r²SCAN predicts that shandite-type Co3InSnS2 has an average Bader volume of Co of 11.8 Å^3, an average Bader volume of In of 17.2 Å^3, an average Bader volume of Sn of 18.8 Å^3 and an average Bader volume of S of 18.3 Å^3.

r²SCAN predicts that Pu2F5 (space group C2/c) has a modulus of rigidity (G) of 37.7 GPa, an elastic modulus of 99.3 GPa, a Poisson coefficient of 0.32, a density of 9.41 g/cm^3, a bulk modulus of elasticity of 89.0 GPa and an A^U of 0.35.

HSE predicts that triclinic C23H14O (space group P-1, No. 2) has a calculated energy band gap of 2.49 eV.

r²SCAN gives tetragonal ordered Ca2Mg0.5Zn2.5 (space group P4/mmm, No. 123) a modulus of rigidity (G) of 24.1 GPa, an elastic modulus of 60.0 GPa, a Poisson coefficient of 0.24, a density of 3.70 g/cm^3, a bulk modulus of elasticity of 38.9 GPa and an A^U of 0.88.